Within r2SCAN, Zn<sub>2</sub>Ge<sub>2</sub>Bi<sub>3</sub>As [C2] is found to have a mass per unit volume of 6.982 g/cm3, an average distance from each atom to its closest neighbor of 2.558 angstrom, a cell parameter a of 13.61 angstrom, a lattice constant b of 6.202 angstrom, a cell parameter along the c axis of 6.124 angstrom and a lattice angle β of the conventional cell of 115.9 deg.
In3AlP3Bi [R3m] was studied in r2SCAN, where its mass per unit volume equals 5.172 g/cm3, its average distance from each atom to its closest neighbor equals 2.512 angstrom, its cell parameter a equals 8.454 angstrom, its cell parameter along the c axis equals 10.48 angstrom and its avg. NN distance at the Bi site (4 neighbors) equals 2.757 angstrom.